DFT results

Ga2H2KRb in Cm, No. 8
functional: LDA (VWN)
remark: doubtful: it includes the strain energy of another functional's geometry
energy of mixing ΔE_mix (reference states: KGaH and RbGaH, both in space group R-3m): 3.215 meV/atom

Ga4H4K3Rb in Pm, No. 6
functional: HSE06
remark: doubtful: it includes the strain energy of another functional's geometry
energy of mixing ΔE_mix (reference states: KGaH and RbGaH, both in space group R-3m): 1.662 meV/atom

Ga4H4KRb3 in Pm, No. 6
functional: HSE06
remark: doubtful: it includes the strain energy of another functional's geometry
energy of mixing ΔE_mix (reference states: KGaH and RbGaH, both in space group R-3m): 1.038 meV/atom